Calculated properties

G0W0@ωB97X-D3(BJ)//ωB97X-D3(BJ) gives gaseous WCl(OH) (name: chloro(hydroxo)tungsten) (remark: not checked against measurements; a ground state's spin is unsure) a binding energy of occupied level 7, counted from the highest, with levels of like energy grouped of 19.0 eV, a binding energy of occupied level 8, counted from the highest, with levels of like energy grouped of 25.0 eV and a binding energy of occupied level 9, counted from the highest, with levels of like energy grouped of 31.6 eV. rev-vdW-DF2 predicts that Al(C2H5)3 adsorbed on Al/Rh-terminated RhAl(110) precovered with 4.0 C2H5 per nm² (1.01 nm² cell) (remark: this method missed its lab check on clean surfaces; it may split as it lands) has an adsorption energy, with more negative values meaning stronger binding of -1.13 eV and a change in adsorbate binding energy from the clean surface (positive = weakened, negative = strengthened) of 0.61 eV. r²SCAN + T-matrix and Boltzmann transport predicts that Zn at an interstitial site ($\mathrm{Zn_{i}}$) in c-boron nitride (charge-neutral) (remark: this method missed its lab check) has a number density of defects degrading the 300 K lattice thermal conductivity by 10% of 1.6e+18 cm⁻³ and a number density of defects degrading the 300 K lattice thermal conductivity by 50% of 2.6e+19 cm⁻³. RPBE//r²SCAN+rVV10 gives the etch reaction 1/2 Ga2O3(s) + 3 HCl(g) + 2 NMe3(g) → GaCl3(NMe3)2(g) + 1.5 H2O(g) of bulk Ga2O3 [C2/m] (remark: only r2SCAN+rVV10 has a lab check's verdict) a net reaction energy per atom removed of -2.02 eV. PBEsol on r²SCAN geometries gives Ag incorporated on the B sublattice ($\mathrm{Ag_{B}}$) in zirconium boride (ZrB$_{2}$) [P6/mmm] (Δμ$_{i}$ ≤ 0 and vacancy E$_{f}$ ≥ 0 as the only bounds on the rich limits, no limits from other compounds) (remark: not checked against measurements; may not be converged with the cell's size) an Ag impurity formation energy in the Zr-rich limit, referenced to bulk Ag of 3.83 eV and an Ag impurity formation energy in the B-rich limit, referenced to bulk Ag of 5.46 eV. HSE06 + one-dimensional multiphonon theory gives Zn incorporated on the Ga sublattice paired with Mg incorporated on the Ga sublattice ($\mathrm{Zn_{Ga}}$–$\mathrm{Mg_{Ga}}$) in wurtzite gallium(III) nitride [P6$_{3}$mc] (total spin moment of 1 μB in the -1 charge state and 0 μB in the -2 charge state) (remark: the pair isn't bound at some charges; from an extrapolated curve; other routes probably dominate; such values missed their lab check badly, and real capture can be far faster) a direct multiphonon hole capture cross-section at 300 K, charge state -2 of 8e-15 cm², a direct multiphonon hole capture cross-section at 150 K, charge state -2 of 9.6e-15 cm², a direct multiphonon hole capture cross-section at 450 K, charge state -2 of 1e-14 cm², a hole trapping coefficient at 300 K via direct multiphonon emission, trap charge state -2 prior to capture of 8.1e-08 cm³/s and a local Arrhenius activation energy of the cross-section for capturing a hole at charge -2, near 300 K of 0.01 eV. DFT-PBEsol gives ZrO$_{2}$ (polar orthorhombic Pca2₁) doped with Ga on 6.25% of the cation sublattice and charge-balanced by vacancies on 1.56% of O sites (ε = -1% (biaxial), (001) film, Zr$_{30}$Ga$_{2}$O$_{63}$ SQS supercell, uniform P reversal, oxygen moving across the cation planes via a Pbcm structure) (remark: the same calculation in r2SCAN+rVV10 missed its lab check; real films switch at far lower fields) an intrinsic coercive field from the maximum slope of the switching path, forward of 14.6 MV/cm and an intrinsic coercive field from the maximum slope of the switching path, backward of 12.1 MV/cm. DFT-PBEsol predicts that the Ruddlesden-Popper phase Sr$_{4}$Ti$_{3}$O$_{10}$ with 1 Ba substituted for Sr in a cell of 2 formula units (stress-free, space group Amm2, the ideal Ruddlesden-Popper cell's axes a ≤ b, single domain at 0 K and fixed strain) (remark: the same calculation in r2SCAN+rVV10 missed its lab check) has an effective k value along b over ±1 MV/cm of 181, a change in polarization along b on applying 1 MV/cm of 15.94 μC cm⁻² and a stored energy density U under an electric field of 1 MV/cm along b of 4.95 J/cm³. ωB97X-D3(BJ) gives the gas-phase silylation GeCl4 + Si2Cl6 → GeCl3SiCl3 + SiCl4 a r(Ge–Si) for the bond formed in the first product of 2.35 angstrom, a Mayer bond order of the new Ge-Si bond in the first product of 0.85, a q$_{Hirshfeld}$(Ge) in product 1 of 0.31 e, a newly formed Si–Cl bond distance in product 2 of 2.02 angstrom, a Mayer bond order of the new Si-Cl bond in the second product of 1.25 and a Hirshfeld charge of the silicon atom in the second product of 0.34 e. rev-vdW-DF2 gives H$_{2}$O on Mo(110) precovered with 1.7 ethylbenzene molecules per nm² (1.75 nm² cell, PhEt: ethylbenzene) (remark: this method missed its lab check on clean surfaces; the search may have missed a lower arrangement of the layer) an adsorption energy, with more negative values meaning stronger binding of -0.56 eV. r²SCAN+rVV10 gives a C atom (in CO; bonded to O, and to O and C of the surface) of reacted CO (turned into C2H3O (with CH3 from the slab, on O)) on OCH$_{3}$-functionalized α-cristobalite SiO$_{2}$(101) (4.9 groups/nm²) (coverage 0.61 × 10¹⁴ cm⁻²) (remark: other products may be lower) a C-O bond distance of 1.20 angstrom, a C–O(surf) bond length of 1.36 angstrom, a d(C_ads–C_surf) of 1.50 angstrom and a z coordinate relative to the highest non-hydrogen atom of the slab without adsorbate of 0.0 angstrom. r²SCAN+rVV10 gives an N atom (in C8H27HfN4; bonded to H, 2 C and Hf; donating an H bond to O; one of 3 alike) of reacted Hf(NMe2)4 (turned into C8H27HfN4 (with H3 from the slab, on O)) on fully oxygen-covered TiN(111), with the O adatoms extending the N sublattice and a third of them carrying H (coverage 0.62 × 10¹⁴ cm⁻²) (remark: an idealized termination; other products may be lower) a N-H bond distance of 1.10 angstrom, a N-C bond distance of 1.48 angstrom, a N-Hf bond distance of 2.19 angstrom, a donated H-bond length (H···O) of 1.40 angstrom and a z coordinate relative to the highest non-hydrogen atom of the slab without adsorbate of 2.3 angstrom. DD-PBE0 on r²SCAN geometries predicts that iridium interstitial in amorphous ZrSiO$_{4}$ (charge q = +1, E$_{F}$ − E$_{VBM}$ = E$_{g}$/2, mean of the per-cell minimum-energy sites) (remark: not checked against measurements; a learned potential made the glass) has a solution energy (atomic Ir reference) of -3.95 eV. r²SCAN with HSE06 band edges gives P at an interstitial site ($\mathrm{P_{i}}$) in Ga$_{7}$AlAs$_{8}$ [F$\bar{4}$3m] (ordered alloy, elemental reference states for all atomic chemical potentials) (remark: a lower state may be missing; not checked against measurements) a ΔH$_{f}$ (E$_{F}$ = E$_{VBM}$ + E$_{g}$/2) of 3.40 eV and an equilibrium charge state for a mid-gap Fermi level of 0.00 e. DFT (r2SCAN) predicts that W on Hf's site next to interstitial H in monoclinic HfO2 [P21/c] (net spin 0 μB at charge +3 and 1 μB at charge +2) (remark: the pair isn't bound at some charges; the host also self-traps holes; such barriers missed their lab check, and real ones can be far lower) has a classical hole-capture energy barrier from the crossing of the configuration-coordinate curves, initial charge +2 of 0.48 eV and a non-radiative hole-capture barrier by Marcus theory, starting from charge state +2 of 0.42 eV. DFT (r2SCAN) gives an As vacancy near the interface of Al2O3 on As-terminated GaAs(001) (6.5 Å into the GaAs from interface 1, the upper As-terminated (001) face of GaAs against Al2O3, at a site bonded to 4 Ga, Fermi level at the VBM of GaAs, against grey As) (remark: one site in one model; not checked against measurements) a defect formation energy in charge state +3 of 3.87 eV, a defect formation energy in charge state +2 of 3.70 eV, a defect formation energy in charge state +1 of 3.16 eV and a defect formation energy in charge state 0 of 3.64 eV. r²SCAN+rVV10//rev-vdW-DF2 gives SiH$_{3}$SiH$_{2}$SiH$_{2}$ adsorbed on silicon-terminated NbSi$_{2}$(10$\bar{1}$2) after deposition of 13.7 at./nm² of silicon (periodic surface cell of 1.53 square nanometres) (remark: the same calculation in rev-vdW-DF2 missed its lab check on clean surfaces; an adsorbed state may be short-lived; the layer has a lower arrangement that the search missed) a change in adsorbate binding energy from the clean surface (positive = weakened, negative = strengthened) of 0.82 eV. HSE06 on r²SCAN geometries predicts that an O atom (bonded to 1 In, 1 Ga and 1 Zn at 1.79 to 2.10 Å) in amorphous InGaZnO_x (In/Ga/Zn molar ratio 1/3/6) (quenched sample no. 7, free of defects) (remark: such values missed their lab check; a learned potential made the glass) has a ¹⁷O QCC (C_Q) of 5.20 MHz. harmonic transition-state theory on RPBE//rev-vdW-DF2 gives the reaction Cu(iPr-amd)* + H* → Cu* + HiPr-amd* on Al-terminated θ-CuAl2(001) precovered with 16.4 H per nm² (1.83 nm² cell, HiPr-amd: N,N'-diisopropylacetamidine, iPr-amd: N,N'-diisopropylacetamidinate) (remark: the surface itself rearranges; the layer rearranges into a higher form than its reference, and a lower one may exist; the barrier may be too high, as the path starts above the reactants' lowest state; may include a further rebuilding of the surface; the barrier may be too low, as DFT didn't follow the whole path; may be too fast, as any rise to the separated fragments isn't counted) a log10(k$_{f}$/s⁻¹) at 200 °C, per site at unit coverages of -10.2, a log10(k$_{f}$/s⁻¹) at 300 °C, per site at unit coverages of -6.0 and a log10(k$_{f}$/s⁻¹) at 400 °C, per site at unit coverages of -3.1. PBEsol ΔSCF on r²SCAN geometries predicts that O incorporated on the As sublattice paired with Mg incorporated on the Ga sublattice ($\mathrm{O_{As}}$–$\mathrm{Mg_{Ga}}$) in zinc-blende gallium(III) arsenide [F$\bar{4}$3m] (charge -2, atom: Mg with 1 O at 1.99 Å, 3 As at 2.69 to 2.74 Å and 1 Ga at 2.87 Å, part of the defect) (remark: such values missed their lab check, which had only other elements; one k-point can split like atoms by about 0.3 eV; the frozen core may make Mg's shifts 10 to 20% too large) has a Mg 2p core-level binding energy shift relative to substitutional Mg on the Ga site in charge state -1 of 0.37 eV. hybrid DFT (HSE06) predicts that Mo on In's site next to N on O's site in bixbyite In2O3 [Ia-3] (charge +1, spin 1/2, on the In site with 6 O at a mean 2.19 Å, about C1 symmetry, nucleus: In with 6 O at 2.17 to 2.25 Å, 3.44 Å from the atom with the most spin) has an e²Qq/h of ¹¹⁵In of 175 MHz, an electric field gradient asymmetry parameter of 0.30, a site spin magnetisation (Voronoi-cell integration) of 0.002 electrons, an integrated s spin density inside the atomic PAW sphere of 0.002 electrons and a p-orbital spin population in the atom's PAW sphere of 0.001 electrons. B3LYP-D4/C-PCM gives the second transition state in the aqueous cleavage of the Si-O bond of SiF3-OSiH3 (a cluster model of SiO2) by acetic acid (3 further explicit waters, etchant at 1 mol/L, associative path; at this point: Si-O forms) a Si–O distance to the leaving group of 1.638 angstrom, an imaginary-mode frequency ν$_{i}$ (magnitude) of 43 1/cm, a length of the partially formed Si-O bond of 2.952 angstrom and an angle between the incoming and leaving groups at the reaction center of 176 deg. harmonic transition-state theory on RPBE//rev-vdW-DF2 gives the reaction CoCp(CO)2* → Co(cyclo[CCHCHCHCH])(CO)2* + H* on Si-terminated CoSi2(111) precovered with 6.1 Co per nm² (periodic surface cell of 1.49 square nanometres) (remark: may be too fast, as any rise to the separated fragments isn't counted) a log10 of the probability of reaction per surface impingement from the gas at 300 °C of 0.0. r²SCAN+rVV10 gives wurtzite GaN with In on 8.33% of the cation sites ((0001) film at +2% biaxial strain, one quasi-random Ga44In4N48 cell, lowest unconstrained path found for polarization reversal in 48 formula units) (remark: not checked against measurements) a polarisation switching barrier of 106.7 meV per formula unit.